a-GaZnO (Ga:Zn = 1:2), O atom (bonded to 2 Ga and 1 Zn at 1.84 to 1.95 Å) (the higher in coupling of 2 such), defect-free, melt-quenched sample 4
functional: HSE06 on r2SCAN geometries
remark: such values missed their lab check; a learned potential made the glass
C_Q(¹⁷O): 6.50 MHz

a-InZnO (In:Zn = 1:5), O atom (bonded to 4 Zn; 3.35 Å from the defect) at an O vacancy (charge 0; the missing O was bonded to 1 In and 3 Zn; nearest metals Zn at 1.7 Å, Zn at 1.9 Å, Zn at 2.0 Å, In at 2.6 Å and Zn at 3.1 Å)
functional: r2SCAN
remark: such values missed their lab check; a learned potential made the glass; it may ionize in a larger cell
C_Q(¹⁷O): -2.36 MHz
quadrupolar asymmetry parameter ηQ: 0.64

a-GaZnO (Ga:Zn = 2:1), O atom (bonded to 3 Ga; 2.84 Å from the defect) at an O vacancy holding two H (charge 0; as two H on metals; the missing O was bonded to 3 Ga; nearest metals Ga at 1.8 Å, Ga at 2.1 Å, Ga at 2.2 Å, Zn at 3.4 Å and Ga at 3.5 Å)
functional: LAK on r2SCAN geometries
remark: such values missed their lab check; a learned potential made the glass
C_Q(¹⁷O): 4.98 MHz

amorphous In-Ga-Zn oxide (In:Ga:Zn = 3:1:2), O atom (bonded to 2 In, 1 Ga and 1 Zn; 3.82 Å from the defect) at interstitial H (charge -1; as a hydroxyl; nearest metals Zn at 2.6 Å, In at 2.8 Å, Ga at 2.8 Å, In at 2.8 Å and Zn at 2.9 Å)
functional: r2SCAN
remark: such values missed their lab check; a learned potential made the glass; it may ionize in a larger cell; metals trap two of the electrons, and in HSE06 such forms are almost never as stable as charge +1
C_Q(¹⁷O): 4.45 MHz
quadrupolar asymmetry parameter ηQ: 0.65

a-GaZnO (Ga:Zn = 1:1), O atom (bonded to 2 Ga and 1 Zn at 1.82 to 2.05 Å), defect-free, melt-quenched sample 3
functional: HSE06 on r2SCAN geometries
remark: such values missed their lab check; a learned potential made the glass
C_Q(¹⁷O): 3.78 MHz

a-InGaO (In:Ga = 1:1), O atom (bonded to 2 In and 1 Ga; to 3 In and 1 Ga without the defect; 2.89 Å from the defect) at an O vacancy holding one H (charge -1; as H on metal; the missing O was bonded to 1 In and 2 Ga; nearest metals Ga at 1.7 Å, In at 2.0 Å, Ga at 3.0 Å, Ga at 3.5 Å and Ga at 3.5 Å)
functional: r2SCAN
remark: such values missed their lab check; a learned potential made the glass; it may ionize in a larger cell; metals trap two of the electrons, and in HSE06 such forms are almost never as stable as charge +1; includes a lasting rearrangement of the glass
C_Q(¹⁷O): 4.42 MHz
quadrupolar asymmetry parameter ηQ: 0.66

a-GaZnO (Ga:Zn = 1:5), O atom (bonded to 4 Zn; 3.16 Å from the defect) at interstitial H (charge -1; as H on metal; nearest metals Zn at 1.6 Å, Zn at 1.7 Å, Zn at 2.4 Å, Zn at 2.4 Å and Zn at 3.0 Å)
functional: r2SCAN
remark: such values missed their lab check; a learned potential made the glass; usually not the lowest form at this charge
C_Q(¹⁷O): 2.64 MHz
quadrupolar asymmetry parameter ηQ: 0.71

glassy Ga₂O₃, O atom (bonded to 3 Ga; 3.61 Å from the defect) at an O vacancy with one H 2.5 Å away (charge -1; as H on metal; the missing O was bonded to 3 Ga; the metals nearest to the vacant site are Ga at 1.1 Å, Ga at 1.6 Å, Ga at 2.5 Å, Ga at 3.1 Å and Ga at 3.4 Å)
functional: LAK on r2SCAN geometries
remark: such values missed their lab check; a learned potential made the glass; metals trap two of the electrons
C_Q(¹⁷O): 4.58 MHz

non-crystalline In–Ga–Zn oxide with [In]:[Ga]:[Zn] = 2:3:1, O atom (bonded to 1 In and 2 Ga; 2.86 Å from the defect) at an O vacancy with one H 3.4 Å away (charge -1; as H on metal; the missing O was bonded to 2 In, 1 Ga and 1 Zn; the metals nearest to the vacant site are In at 1.5 Å, In at 1.8 Å, In at 2.6 Å, In at 2.8 Å and Ga at 3.4 Å)
functional: r2SCAN
remark: such values missed their lab check; a learned potential made the glass; metals trap two of the electrons, and in HSE06 such forms are almost never as stable as charge +1
C_Q(¹⁷O): 4.60 MHz
quadrupolar asymmetry parameter ηQ: 0.37

amorphous Ga-Zn oxide (Ga:Zn = 5:1), O atom (bonded to 2 Ga and 1 Zn; 3.31 Å from the defect) at an O vacancy (charge 0; the missing O was bonded to 3 Ga; nearest metals Ga at 1.6 Å, Ga at 1.7 Å, Ga at 2.1 Å, Zn at 2.8 Å and Ga at 3.0 Å)
functional: r2SCAN
remark: such values missed their lab check; a learned potential made the glass
C_Q(¹⁷O): 4.63 MHz
quadrupolar asymmetry parameter ηQ: 0.41

non-crystalline In–Ga–Zn oxide with [In]:[Ga]:[Zn] = 1:2:1, O atom (bonded to 2 Ga and 1 Zn; 3.48 Å from the defect) at an O vacancy holding two H (charge 0; as two H on metals; the missing O was bonded to 2 In, 1 Ga and 1 Zn; nearest metals Zn at 2.1 Å, In at 2.2 Å, Ga at 2.3 Å, In at 2.4 Å and In at 3.3 Å)
functional: HSE06 on r2SCAN geometries
remark: such values missed their lab check; a learned potential made the glass
C_Q(¹⁷O): 5.11 MHz

non-crystalline In–Ga–Zn oxide with [In]:[Ga]:[Zn] = 5:1:6, O atom (bonded to 1 In and 3 Zn at 1.97 to 2.10 Å), defect-free, melt-quenched sample 5
functional: r2SCAN
remark: such values missed their lab check; a learned potential made the glass
C_Q(¹⁷O): -2.89 MHz
quadrupolar asymmetry parameter ηQ: 0.86

a-InZnO (In:Zn = 1:3), O atom (bonded to 2 In and 3 Zn; to 2 In and 2 Zn without the defect; 2.76 Å from the defect) at an O vacancy holding one H (charge -1; as H on metal; the missing O was bonded to 1 In and 3 Zn; nearest metals Zn at 1.3 Å, In at 2.0 Å, Zn at 2.1 Å, Zn at 2.3 Å and Zn at 3.1 Å)
functional: r2SCAN
remark: such values missed their lab check; a learned potential made the glass; it may ionize in a larger cell; metals trap two of the electrons, and in HSE06 such forms are almost never as stable as charge +1
C_Q(¹⁷O): -2.08 MHz
quadrupolar asymmetry parameter ηQ: 0.56

a-InZnO (In:Zn = 5:1), O atom (bonded to 4 In; to 3 In without the defect; 2.83 Å from the defect) at an O vacancy with one H 2.8 Å away (charge -1; as H on metal; the missing O was bonded to 3 In; the metals nearest to the vacant site are In at 1.5 Å, In at 1.9 Å, In at 2.3 Å, In at 2.8 Å and In at 3.4 Å)
functional: LAK on r2SCAN geometries
remark: such values missed their lab check; a learned potential made the glass; metals trap two of the electrons, and in HSE06 such forms are almost never as stable as charge +1
C_Q(¹⁷O): -2.01 MHz

non-crystalline In–Ga–Zn oxide with [In]:[Ga]:[Zn] = 4:1:1, O atom (bonded to 4 In; 2.88 Å from the defect) at an O vacancy holding one H (charge -1; as H on metal; the missing O was bonded to 3 In; nearest metals In at 2.0 Å, In at 2.1 Å, In at 2.3 Å, In at 3.1 Å and In at 3.3 Å)
functional: HSE06 on r2SCAN geometries
remark: such values missed their lab check; a learned potential made the glass; metals trap two of the electrons, and in HSE06 such forms are almost never as stable as charge +1; includes a lasting rearrangement of the glass
C_Q(¹⁷O): 1.87 MHz

a-InGaO (In:Ga = 3:1), O atom (bonded to 2 In and 1 Ga; 3.26 Å from the defect) at interstitial H (charge +1; as a hydroxyl; nearest metals In at 2.6 Å, In at 2.6 Å, In at 2.6 Å, In at 2.8 Å and In at 3.2 Å)
functional: r2SCAN
remark: such values missed their lab check; a learned potential made the glass; includes a lasting rearrangement of the glass
C_Q(¹⁷O): 5.60 MHz
quadrupolar asymmetry parameter ηQ: 0.12